{"compound": "orthorhombic Ba2CaOP2Sr", "space_group": "No. 67", "method": "AM05", "calculated band gap [eV]": 0.59}
{"compound": "hexagonal Mo2NbS8Zr", "space_group": "No. 187", "method": "r2SCAN+D3(BJ)", "density of states within about 0.4 eV of the Fermi level [states/eV per atom]": 0.300}
{"compound": "tetragonal Bi2MoNi9", "space_group": "No. 123", "method": "v2-sregTM", "density of states within about 0.4 eV of the Fermi level [states/eV per atom]": 0.901}
{"compound": "hexagonal O9Si4Sr", "space_group": "No. 188", "method": "SevenNet-l3i5 (machine-learned potential)", "remark": "without LO-TO splitting", "highest zone-center phonon [cm⁻¹]": 1129}
{"compound": "cubic AlCo2W", "space_group": "No. 225", "method": "PBEsol+DMFT", "largest lasting moment of a d shell in the paramagnet [μB]": 0.551, "largest instantaneous moment of a d shell [μB]": 1.473, "mass enhancement of the quasiparticles": 1.816}
{"compound": "trigonal Ag2AsCaPSr", "space_group": "No. 164", "system": "(0001) plane strained biaxially by +1.5%", "method": "SevenNet-0 (machine-learned potential)", "energy relative to the unstrained cell [meV/atom]": 4.292, "mean in-plane stress, positive in tension [GPa]": 1.867}
{"compound": "dimorphite (As4S3)", "system": "(001) plane strained biaxially by -1%", "method": "HSE06+D3", "remark": "doubtful: the cell may not be fully relaxed", "calculated band gap [eV]": 2.94}
{"compound": "cubic Mg6O8Sn", "space_group": "No. 225", "system": "(001) plane strained biaxially by -0.75%", "method": "HSE06", "density [g/cm³]": 4.241, "mean distance to the nearest neighbour [Å]": 2.078, "shortest distance from Mg to its first shell of neighbours [Å]": 2.116, "longest distance from Mg to its first shell of neighbours [Å]": 2.146, "strain normal to the (001) plane [%]": 0.590}
{"compound": "A15 Nb3Si", "system": "(111) plane strained biaxially by -2.4%", "method": "PET-OMat-S (machine-learned potential)", "energy relative to the unstrained cell [meV/atom]": 17.53, "mean in-plane stress, positive in tension [GPa]": -7.399}
{"compound": "hexagonal GeNi6Zn", "space_group": "No. 187", "method": "r²SCAN", "volume [Å³ per atom]": 11.0}
{"compound": "tetragonal Li2MgSe4Si", "space_group": "No. 121", "method": "PET-OMAD-S (machine-learned potential)", "shear modulus (Hill average) [GPa]": 14.68, "Young's modulus (Hill average) [GPa]": 38.90, "elastic constant C11 [GPa]": 55.26, "elastic constant C12 [GPa]": 35.56, "elastic constant C13 [GPa]": 27.63, "elastic constant C33 [GPa]": 45.71}
{"compound": "trigonal Al6CoCu2Pt", "space_group": "No. 156", "method": "vdW-DF-cx", "density of states within about 0.2 eV of the Fermi level [states/eV per atom]": 0.234}